| formula | symmetry | case | functional | remark | result | measured |
|---|---|---|---|---|---|---|
| dissociation of adsorbed CH3OH into adsorbed CH2OH and H on the Co/Si-terminated CoSi(100) surface | - | - | rev-vdW-DF2 | - | TS C···H distance (bond cleavage) 1.75 Å; magnitude of the imaginary vibrational wavenumber at the saddle point, slab kept rigid 598 cm-1; q_ads(TS), net Bader charge -0.13 e; zero-point vibrational energy correction to the forward reaction barrier -0.17 eV | - |
| gas-phase reaction MnI(CO)5 → MnI(CO)4 + CO | - | - | ωB97M-V//PBE0-D3(BJ) | this method missed its lab check | enthalpy of bond dissociation at 298 K 120.4 kJ mol⁻¹; ΔG (298 K, 1 bar) 70 kJ mol⁻¹; ΔG (500 K, 1 bar) 35 kJ mol⁻¹; ΔG (700 K, 1 bar) 1 kJ mol⁻¹ | - |
| formation of RhF5* and SiCl3F* from RhF6* and SiCl3* on the Si-terminated (011) facet of MnP-type RhSi (b < a < c setting) | - | - | r2SCAN+rVV10//rev-vdW-DF2 | this method puts whole depositions too far uphill | Δ_rE for separately adsorbed species -1.83 eV | - |
| amorphous indium gallium zinc oxide with an atomic ratio of In:Ga:Zn = 1:1:4 | - | O atom (bonded to 2 Ga and 2 Zn; to 2 Ga and 1 Zn without the defect; 3.94 Å from the defect) at interstitial H (charge -1; as H on metal; nearest metals Zn at 1.6 Å, Zn at 1.9 Å, Zn at 2.6 Å, Zn at 2.8 Å and Zn at 2.9 Å) | LAK on r2SCAN geometries | such values missed their lab check; a learned potential made the glass; usually not the lowest form at this charge; includes a lasting rearrangement of the glass | C_Q(¹⁷O) 4.48 MHz | - |
| stack of MoSe2, MoSe2 and WSe2 (bottom to top) in AbA BaB CbC stacking | - | registry given bottom first, anions in caps, strained to a shared lattice constant a | HSE06 on r2SCAN+rVV10 geometries | not checked against measurements | absolute Γ-point VBM position (referenced to the vacuum above) -5.383 eV; fraction of the VBM state localized on layer 1 from the bottom 14 %; fraction of the VBM state localized on layer 2 from the bottom 54 %; fraction of the VBM state localized on layer 3 from the bottom 31 %; E_CBM(0.56 Γ→K) − E_vac (top side) -3.753 eV; layer-projected weight of the conduction band minimum (CBM) on layer 1 from the bottom 40 % | - |
| clean Ru(0001) surface | - | reaction C2F3O2* → CF3* + CO2 at a full inhibitor layer of CF3COOH (bound by CF3COOH → C2O2F3* + ½ H2; 6.3 per nm²), in-plane cell area 1.57 nm² | transition-state theory on optB88-vdW//r2SCAN+rVV10 | r2SCAN+rVV10 missed its lab check on layers' densities and losses; other bonds change too; with estimated vibrations | k_B T² d ln k_fwd/dT at 250 °C 2.07 eV; lg(k_forward/s⁻¹) at 250 °C -6.8; decadic logarithm of the reverse reaction rate constant, k in s⁻¹, at 250 °C 8.4 | - |
| GeS2 (amorphous) | - | reaction Ge-S + HF → Ge-F + H-S of one molecule with one Ge-S bond, one site chosen for a low-lying TS, d(Ge–S) = 2.35 Å, ∠Ge–S–Ge = 83°, 2 S on the attacked Ge, 2 Ge on the leaving S | rev-vdW-DF2 on r2SCAN+rVV10 geometries | not checked against measurements; a learned potential made the glass | encounter complex energy relative to the infinitely separated molecule and glass -0.21 eV | - |
| bare Cu(111) | - | surface Cu atom (bonded to 9 Cu, and to Al of the adsorbate; level with the adsorbate-free surface's top heavy atom) beside reacted AlH3(NMe3) (split into C3H11AlN (on Cu) and H (on Cu)), coverage 1.14 per nm² | r2SCAN ΔSCF on r2SCAN+rVV10 geometries | its lab check passed, but had no case like this; other products may be lower | binding energy E_b of the copper 2p3/2 level with respect to the Fermi energy after calibration to one experimental line 932.82 eV; Cu 2p3/2 core-level shift with respect to the substrate line 0.02 eV; initial-state Cu 2p3/2 chemical shift referenced to the substrate signal -0.01 eV; ΔBE_final(Cu 2p3/2) vs. substrate peak 0.03 eV | - |
| gas-phase IrF(CO) fragmentation yielding IrF and CO | - | - | ωB97M-V//ωB97X-D3(BJ) | not checked against measurements; includes a large, rough spin-orbit shift | bond dissociation energy D_0 2.55 eV | - |
| a-In-Zn-O (In:Zn = 1:1) containing an O_i defect | - | at a site where it rests at charge 0 as a peroxide ion, with O bonded to Zn at 1.94 Å, In at 2.22 Å, Zn at 2.38 Å, and O bonded to Zn at 1.95 Å, In at 2.28 Å, Zn at 2.47 Å, Fermi level at the conduction band minimum, against ½O2 | r²SCAN | a learned potential made the glass; not checked against measurements, and a related check on crystals missed; one site in one model | defect formation energy, q = 0 0.86 eV; defect formation energy, q = -2 0.08 eV | - |
| C on S's site beside a vacancy of S across the layer in free-standing monolayer 2H-WS2 | - | - | HSE06 | - | favoured charge state q for E_F in the middle of the gap 0.00 e; highest stable charge state 0.00 e; q_min (stable charge states) -1 e | - |
| zinc-blende InP | F-43m | V on In's site, neutral, 2 unpaired electrons | GGA-PBEsol | - | V self-force constant (same in all directions) 11.8 eV/Å² | - |
| gas-phase dissociation TiCl3(NEtMe)⁻ → TiCl2(NEtMe) + Cl⁻ | - | - | ωB97M-V//ωB97X-D3(BJ) | not checked against measurements | ΔE of dissociation at 0 K 2.71 eV | - |
| amorphous SiO2 with 4.1 OH per nm² | - | isopropoxodimethylaluminium adsorbed on a full inhibitor layer of acetic acid (bound by AcOH + OH* → C2H3O2* + H2O; 3.4 per nm²), 1.45 nm² cell | optB88-vdW//r2SCAN+rVV10 | not checked against measurements; one patch of a glass that a learned potential made; the slab has a lower form | adsorption energy for molecular (undissociated) adsorption, negative if favourable -1.53 eV | - |
| loss of a C atom from CH3C* to the Al-terminated Al3Ti(110) surface, leaving CH3* + C* | - | - | harmonic transition-state theory on r2SCAN+rVV10//rev-vdW-DF2 | the same calculation in rev-vdW-DF2 missed its lab check on barriers; a lower minimum than the products' lies just after the saddle | log10 of the backward rate constant in site⁻¹ s⁻¹ at 300 °C and unit coverages 2.3 | - |
| monoclinic HfO2 | - | nitrogen–zirconium complex (N_i–Zr_Hf), charge +2, C1 symmetry, local vibrational mode: the highest of 2 | PBEsol at r2SCAN's lattice | its lab check passed, but had no case like this | ν_harm 1077 cm-1 | - |
| m-Hf0.5Zr0.5O2 (111) slab in vacuum (P21/c, 5 cation layers) | - | bare, with alternating planes of hafnium and zirconium | r2SCAN+rVV10 | not checked against measurements | effective coordination number (ECN) in cation layer 1 from the surface, top and bottom averaged 5.55; effective coordination number (ECN) in cation layer 2 from the surface, top and bottom averaged 6.7; effective coordination number (ECN) in cation layer 3 from the surface, top and bottom averaged 6.7 | - |
| zinc-blende Si0.5Ge0.5 | - | vacancy–carbon complex (V_Si–C_Si), ordered alloy, q = +1, S = 1/2, near-Cs symmetry | DD-PBE0 on HSE06 geometries | sensitive to the k-mesh | sum of C atomic spin populations 0.06 electrons; sum of Ge atomic spin populations 0.66 electrons; sum of Si atomic spin populations 0.29 electrons | - |
| gaseous InMe(NEt2)⁺ | - | singlet, cation of: (diethylamido)(methyl)indium | ωB97X-D3(BJ) | - | In(center)–C(ligand) distance 2.071 Å; In–N distance 1.936 Å; C–In–N valence angle 180 degrees | - |
| polar Pca2₁ phase of ZrO2 with 18.8 cat.% Fe and compensating vacancies on 4.69% of O sites | - | no applied stress, one SQS realization with cell contents Zr26Fe6O61 | HSE06 | not checked against measurements | mean electronic dielectric constant 4.72 | - |
| adlayer of acac on the Al/Rh-terminated RhAl(110) surface | - | 1.77 nm² cell, acac: acetylacetonate | RPBE//rev-vdW-DF2 | not checked against measurements; the surface itself rearranges; at best metastable in rev-vdW-DF2 | Ē_f per adsorbate (θ = 5.1 nm⁻², zero of energy: CH4(g), H2O(g), H2(g)) 7.37 eV | - |
| 4H-SiC | P63mc | Ga on Si's site, 4H polytype, hexagonal (h) Si site, charge -1, no free-carrier scattering, 1e20 defects/cm³, averaged over directions | PBEsol (partly with r2SCAN force constants) + T-matrix and Boltzmann transport | the same calculation in r2SCAN missed its lab check on dopants that give free carriers; the defect's scattering is probably a little low; from a small supercell, whose images affect the defect strongly | phonon thermal conductivity k_ph at 300 K for a Casimir length of 20 nm 25.3 W/(m·K); phonon thermal conductivity k_ph at 300 K for a Casimir length of 100 nm 54.9 W/(m·K); phonon thermal conductivity k_ph at 300 K for a Casimir length of 1000 nm 101 W/(m·K) | - |
| 180° wall between polar domains on the (11-20) plane of wurtzite Al0.875Sc0.125N | - | armchair IDB, one random alloy configuration, 240 sites | r2SCAN+rVV10 | not checked against measurements | areal energy density of the domain wall 266 mJ/m²; mean domain-wall motion barrier (rigid planar wall, one step) 269 mJ/m² | - |
| rutile TiO2 | - | (110) film strained 50% of the way to the lattice of SnO2, space group Ima2 | HSE06 on r2SCAN+rVV10 geometries | not checked against measurements | calculated bandgap 3.51 eV | - |
| gaseous GaCl2(OH) | - | - | PBE0-D3(BJ) | - | molecular dipole 1.38 D; highest occupied molecular orbital (HOMO) energy -9.44 eV; calculated H-L gap 7.65 eV; zero-point vibrational energy (ZPVE) 43.0 kJ mol⁻¹; standard entropy S° at 298 K 334 J/(mol K); ω of the strongest IR band (harmonic) 730 cm-1 | - |
| amorphous indium gallium zinc oxide with an atomic ratio of In:Ga:Zn = 2:1:2 | - | Zn atom (with a share of the trapped electrons; neighbours O at 1.97, 1.99 and 2.43 Å; nearest metal Zn at 2.42 Å; 3.52 Å from the defect) at interstitial H (charge -1; as a hydroxyl; nearest metals Zn at 2.6 Å, In at 2.7 Å, In at 2.7 Å, In at 2.8 Å and Zn at 3.0 Å) | r2SCAN ΔSCF | not checked against measurements; a learned potential made the glass; metals trap two of the electrons, and in HSE06 such forms are almost never as stable as charge +1; includes a lasting rearrangement of the glass; without the cell's charged background, about 0.2 eV higher per unit of positive charge | E_B(Zn 2p) − ⟨E_B(Zn 2p, defect-free film)⟩ 0.27 eV | - |
| adsorbed SiH4 on bare Pt(111) | - | coverage 0.94 per nm², reacted: split into SiH (on Pt) and 3 × H (on Pt), 3 Si-H bonds opened | vdW-DF2 | - | closest bonding distance of adsorbate Si to surface Pt 2.32 Å | - |
| interstitial O at the coincidence interface of RuAl(110) with Ti-terminated TiN(111) | - | most stable site, one solute atom per 1.64 nm², matched at 13:21 surface cells, rotated by 11.3°, TiN strained by 1.7% and -1.2% | r²SCAN | an idealized interface, with no sites tried inside the TiN | distance from the O solute to the nearest Al atom 1.87 Å; distance from the O solute to the nearest Ti atom 1.99 Å; distance from the O solute to the nearest Ru atom 2.13 Å; Bader charge of the O solute -1.47 e; Voronoi atomic volume of segregated O 9.5 Å3 | - |
| Al(223) slab | Fm-3m, cubic | stepped surface with (111) terraces, unreconstructed | r2SCAN+rVV10 on rescaled PBEsol geometries | not checked against measurements | specific surface energy 1.21 J/m2 | Al (Fm-3m): mean surface energy 0.98 J/m² (crystal-vapor) |
| additional In atom in organosilicate glass (SiCOH) containing one CH3 group for every three Si | - | charge 0 e, most stable site in each amorphous cell, cell-averaged | DD-PBE0 on r2SCAN geometries | not checked against measurements; the glass is a bond-switching model | solution energy relative to a free In atom -0.02 eV | - |
| dissociation of adsorbed AlHCl into adsorbed AlH and Cl on the Al/Co-terminated CoAl(110) surface | - | - | harmonic transition-state theory on rev-vdW-DF2 | this method missed its lab check on barriers | log10 of the forward rate constant in s⁻¹ at 200 °C 1.8; log10 of the forward rate constant in s⁻¹ at 300 °C 3.6; log10 of the forward rate constant in s⁻¹ at 400 °C 4.9; log10 of the backward rate constant in site⁻¹ s⁻¹ at 300 °C and unit coverages 9.3 | - |
| aqueous cleavage of the Si-O bond of Si(OSi(OH)3)2(OH)-OSi(OH)3 (a cluster model of SiO2) by OH⁻ | - | extra explicit waters: 3, etchant: 1 M, mechanism: associative | ωB97M-V/SMD//B3LYP-D4 | this method missed its lab check | relative Gibbs energy of the pre-reactive complex (25 °C, separated reactants as zero) -45.3 kJ mol⁻¹; Gibbs free energy of the first intermediate (adduct) relative to the separated reactants at 25 °C 16.9 kJ mol⁻¹; Gibbs free energy of the second intermediate (adduct) relative to the separated reactants at 25 °C -2.7 kJ mol⁻¹; TS3 free energy vs. free reactants (Si-O bond rupture, 25 °C) 17.5 kJ mol⁻¹; G_rel of the product complex (25 °C, reference: infinitely separated reactants) -25.7 kJ mol⁻¹ | - |